Calculated properties

We ran r2SCAN on an O atom (neighbours Zn at 2.06 Å (which has 4 O), In at 2.16 Å (5 O), In at 2.21 Å (3 O), In at 2.22 Å (5 O); 3.08 Å from the defect) at an O vacancy holding one H (charge 0; as H on metal; the missing O was bonded to 2 In and 1 Ga; nearest metals Ga at 1.9 Å, In at 2.3 Å, In at 2.4 Å, In at 2.9 Å and Ga at 3.2 Å) in low-density amorphous InGaZnO₄ (5.24 g/cm³) (remark: a learned potential made the glass; this form is never the stable one in HSE06) and found that its net s spin on the atom (in its PAW sphere) is 0.014 electrons and its net p spin on the atom (in its PAW sphere) is 0.072 electrons.